Experimentally, Ta2O5 (phase not stated) has a band gap of 4.0 eV (approximate). At the HSE06@PBE level, orthorhombic Ta2O5 [#55] shows a theoretical band gap E_g of 4.83 eV.
According to DFT-PBE, tetragonal BaCaMn2Bi4 [#99] (-2% biaxial strain in the (100) plane) (remark: not the ground state) has a theoretical band gap E_g of 0.00 eV.